InGaZnO4 in a low-density amorphous state at 5.53 g/cm³, Ga atom (bonded to 4 O; 3.91 Å from the defect) at interstitial H (charge +1; as a hydroxyl; nearest metals In at 2.6 Å, In at 2.6 Å, Ga at 2.8 Å, Zn at 3.1 Å and In at 3.1 Å)
functional: DFT (r2SCAN)
remark: not checked against measurements; a learned potential made the glass; includes a lasting rearrangement of the glass; without the cell's charged background, about 0.2 eV higher per unit of positive charge; with the core hole its sign may differ
initial-state Ga 1s binding-energy shift (relative to its element's mean in the defect-free film): 0.19 eV
initial-state Ga 1s binding-energy shift (relative to the same atom without the defect): -0.06 eV